| Formula | Space group | Case | Functional | Remark | ΔHf (EF = E_VBM + Eg/2) [eV] |
|---|---|---|---|---|---|
| type-II clathrate germanium | - | substitutional P (PGe), under growth conditions most conducive to the defect, on the 8a site at (0.12, 0.12, 0.12) | r2SCAN with HSE06 band edges | further charges may be stable | -0.33 |
| lithium tantalate | Pnma | Li-on-Ta antisite (LiTa), in the growth regime where the defect forms most readily | r2SCAN with HSE06 band edges | further charges may be stable | 3.10 |
| Nb9O21(PO4) | I-4 | Mn on Nb's site, site 8g at 0.11 0.22 -0.01, in the growth that favours it most | r2SCAN with HSE06 band edges | further charges may be stable; By its imaginary polar vibration the perfect crystal would distort at 0 K, and these numbers are for the undistorted form | 1.56 |
| HfW2O8 | P213 | Nb on Hf's site, in the growth that favours it most | r2SCAN with HSE06 band edges | further charges may be stable | -0.15 |
| larnite (C2S) | - | Mn at the Ca position (MnCa), Wyckoff 4e, fractional coordinates (0.02, 0.0, 0.3), defect formation energy minimized over allowed chemical potentials | r2SCAN with HSE06 band edges | further charges may be stable | 0.93 |
| Sr2RhTaO6 | I4/m | W on Ta's site, in the growth that favours it most | r2SCAN with HSE06 band edges | - | 0.46 |
| Mg6SnO8 | Fm-3m | Al at the Sn position (AlSn), in the growth regime where the defect forms most readily | r2SCAN with HSE06 band edges | further charges may be stable; The perfect crystal gains by a distortion that a defect or a carrier set off in another calculation, so it is probably unstable at 0 K, and these numbers are for the undistorted form | -0.39 |
| TbBi2O4Br | P4/mmm | Pb at the Bi position (PbBi), in the growth regime where the defect forms most readily | r2SCAN with HSE06 band edges | - | 0.30 |
| YSc3O6 | Ia-3 | Cl at the O position (ClO), in the growth regime where the defect forms most readily | r2SCAN with HSE06 band edges | further charges may be stable | 0.40 |
| Zn2Ti3O8 | P4332 | Al on Ti's site, in the growth that favours it most | r2SCAN with HSE06 band edges | - | 0.97 |
| Ba4Sn3O10 | I4/mmm | Ba on Sn's site, site 2a at 0 0 0, in the growth that favours it most | r2SCAN with HSE06 band edges | - | 4.91 |
| ordered Mg0.2Cd0.8Se | I-4 | native Cd interstitial (Cd_i), in the growth regime where the defect forms most readily | r2SCAN+rVV10 with HSE06 band edges | further charges may be stable | 0.44 |
| BaZnO2 | P3121 | interstitial Ba, in the growth that favours it most | r2SCAN with HSE06 band edges | further charges may be stable | 1.98 |
| rhombohedral yttrium oxyfluoride | R-3m | F-on-O antisite (FO), in the growth regime where the defect forms most readily | r2SCAN with HSE06 band edges | - | -1.61 |
| layered perovskite BaLa2In2O7 | - | H interstitial (H_i), in the growth regime where the defect forms most readily | r2SCAN with HSE06 band edges | - | 0.45 |
| Bi2O2(SeO4) | Ccce | Pb at the Bi position (PbBi), atomic chemical potentials pinned by the products of host decomposition | r2SCAN with HSE06 band edges | further charges may be stable | 0.50 |
| double perovskite Ba2ScTaO6 | Fm-3m | W at the Ta position (WTa), in the growth regime where the defect forms most readily | r2SCAN with HSE06 band edges | further charges may be stable | -1.09 |
| Nb2O2(Se2O5)(SeO3)2 | Pc | Ti at the Nb position (TiNb), under growth conditions most conducive to the defect, on the 2a site at (0.35, 0.49, 0.89) | r2SCAN with HSE06 band edges | - | 0.57 |
| yttrium(III) carbonate | I213 | Ca at the Y position (CaY), in the growth regime where the defect forms most readily | r2SCAN with HSE06 band edges | further charges may be stable | -0.41 |
| NaCa2IO6 | P21/c | Ca-on-Na antisite (CaNa), atomic chemical potentials pinned by the products of host decomposition | r2SCAN with HSE06 band edges | - | 0.19 |
| Ba4Hf3O10 | I4/mmm | Nb at the Hf position (NbHf), under growth conditions most conducive to the defect, on the 2a site at (0, 0, 0) | r2SCAN with HSE06 band edges | - | -1.10 |
| Ge(SeO3)2 | Pa-3 | Mn at the Ge position (MnGe), in the growth regime where the defect forms most readily | r2SCAN with HSE06 band edges | further charges may be stable | 0.12 |
| alpha-calcium metasilicate | C2/c | native Ca interstitial (Ca_i), in the growth regime where the defect forms most readily | r2SCAN with HSE06 band edges | further charges may be stable | 0.52 |
| orthorhombic tantalum(V) nitride | - | Hf at the Ta position (HfTa), Wyckoff position 4c at (0, 0.2, 0.25), chemical potentials set by the host's decomposition phases | r2SCAN with HSE06 band edges | - | 0.72 |